Simulation summary

| crystal | space group | theory | result |
|---|---|---|---|
| SrAs2Se3S | P1 | MACE-MPA-0 (machine-learned potential) | Voigt–Reuss–Hill shear modulus 8.31 GPa; modulus of elasticity (Hill average) 21.62 GPa; highest zone-center phonon frequency of the computed cell 335.0 cm^-1; formation energy referenced to the P1 phases of SrAs2S4 and SrAs2Se4 -5.805 meV/atom; isotropic Poisson ratio (VRH) 0.300; aggregate compressional wave velocity VP 2.687 km s⁻¹ |
| Y2Si3Ge3 | C2/m | PET-OMat-S (machine-learned potential) | Voigt–Reuss–Hill shear modulus 45.16 GPa; modulus of elasticity (Hill average) 113.6 GPa; isotropic Poisson ratio (VRH) 0.258; aggregate compressional wave velocity VP 5.272 km s⁻¹; transverse sound velocity vt of the polycrystalline aggregate 3.013 km s⁻¹; θD from elastic constants 367.0 K |
| TiNbCAs | P-6m2 | PET-MAD-S 1.6 (machine-learned potential) | Voigt–Reuss–Hill shear modulus 118.1 GPa; modulus of elasticity (Hill average) 290.6 GPa; C11 305.4 GPa; C12 100.2 GPa; C13 122.8 GPa; C33 317.5 GPa |
| intermetallic ScHfCuGa | F-43m | MACE-MPA-0 (machine-learned potential) | Voigt–Reuss–Hill shear modulus 43.90 GPa; modulus of elasticity (Hill average) 114.1 GPa; C11 121.9 GPa; C12 81.05 GPa; C44 72.81 GPa; isotropic Poisson ratio (VRH) 0.299 |
| Pd8SnAs2 | P-1 | PET-MAD-S 1.6 (machine-learned potential) | Voigt–Reuss–Hill shear modulus 36.32 GPa; modulus of elasticity (Hill average) 100.4 GPa; isotropic Poisson ratio (VRH) 0.382; aggregate compressional wave velocity VP 4.233 km s⁻¹; transverse sound velocity vt of the polycrystalline aggregate 1.847 km s⁻¹; θD from elastic constants 247.1 K |
| AgCd2AlS4 | I-42m | PBEsol | Voigt–Reuss–Hill shear modulus 19.33 GPa; modulus of elasticity (Hill average) 52.90 GPa; C11 83.74 GPa; C12 59.61 GPa; C13 59.15 GPa |
| intermetallic Ti2Pt3Cu3 | R32 | PET-OMat-S (machine-learned potential) | Voigt–Reuss–Hill shear modulus 52.22 GPa; modulus of elasticity (Hill average) 141.5 GPa; C11 220.6 GPa; C12 98.84 GPa; C13 148.7 GPa; C33 259.4 GPa |
| intermetallic Ti3Mo3Al2 | R32 | SevenNet-0 (machine-learned potential) | Voigt–Reuss–Hill shear modulus 58.09 GPa; modulus of elasticity (Hill average) 156.7 GPa; C11 249.6 GPa; C12 134.2 GPa; C13 137.0 GPa; C33 241.7 GPa |
| Cd2Zn3TeSSe3 | Pm | Stillinger-Weber (force field) | Voigt–Reuss–Hill shear modulus 31.08 GPa; modulus of elasticity (Hill average) 80.42 GPa; highest zone-center phonon frequency of the computed cell 413.4 cm^-1; formation energy referenced to the R3m phases of Cd2Zn3S2Se3 and Cd2Zn3Te2Se3 2.685 meV/atom; isotropic Poisson ratio (VRH) 0.294; aggregate compressional wave velocity VP 4.443 km s⁻¹ |
| Ga2Al3BSb5As | Cm | MACE-MPA-0 (machine-learned potential) | Voigt–Reuss–Hill shear modulus 24.81 GPa; modulus of elasticity (Hill average) 64.69 GPa; highest zone-center phonon frequency of the computed cell 423.2 cm^-1; formation energy referenced to the Cm phases of Ga2Al3BAs6 and Ga2Al3BSb6 13.24 meV/atom; isotropic Poisson ratio (VRH) 0.304; estimated Vickers hardness (empirical correlation) 3.746 GPa |
| InAl3As2Sb2 | Cmm2 | SevenNet-l3i5 (machine-learned potential) | Voigt–Reuss–Hill shear modulus 21.57 GPa; modulus of elasticity (Hill average) 57.24 GPa; isotropic Poisson ratio (VRH) 0.327; estimated Vickers hardness (empirical correlation) 3.257 GPa |
| BaSrY2O5 | Cm | MACE-MPA-0 (machine-learned potential) | Voigt–Reuss–Hill shear modulus 41.17 GPa; modulus of elasticity (Hill average) 108.2 GPa; highest zone-center phonon frequency of the computed cell 500.0 cm^-1; formation energy referenced to the C2/m phases of Ba2Y2O5 and Sr2Y2O5 7.649 meV/atom; isotropic Poisson ratio (VRH) 0.315; aggregate compressional wave velocity VP 5.439 km s⁻¹ |
| intermetallic Nb3VRh4In2 | Amm2 | PET-MAD-S 1.6 (machine-learned potential) | Voigt–Reuss–Hill shear modulus 42.33 GPa; modulus of elasticity (Hill average) 117.2 GPa; highest zone-center phonon frequency of the computed cell 240.3 cm^-1; formation energy referenced to the I4/mmm phases of V2Rh2In and Nb2Rh2In 23.91 meV/atom; isotropic Poisson ratio (VRH) 0.384; aggregate compressional wave velocity VP 4.772 km s⁻¹ |
| CoAg | P-3m1 | PET-OMat-S (machine-learned potential) | Voigt–Reuss–Hill shear modulus 40.42 GPa; modulus of elasticity (Hill average) 109.3 GPa; C11 198.8 GPa; C12 112.1 GPa; C13 72.82 GPa; C33 194.2 GPa |
| potassium silver antimonide K2AgSb | Cmcm | HSE06 | Voigt–Reuss–Hill shear modulus 9.72 GPa; modulus of elasticity (Hill average) 24.65 GPa; isotropic Poisson ratio (VRH) 0.269; aggregate compressional wave velocity VP 2.896 km s⁻¹; transverse sound velocity vt of the polycrystalline aggregate 1.629 km s⁻¹; θD from elastic constants 165.1 K |
| La2RuRh3Si2P2 | C2 | MACE-MPA-0 (machine-learned potential) | Voigt–Reuss–Hill shear modulus 66.09 GPa; modulus of elasticity (Hill average) 168.0 GPa; highest zone-center phonon frequency of the computed cell 315.4 cm^-1; formation energy referenced to the I4mm phases of LaRu2SiP and LaRh2SiP -7.126 meV/atom; isotropic Poisson ratio (VRH) 0.271; aggregate compressional wave velocity VP 5.203 km s⁻¹ |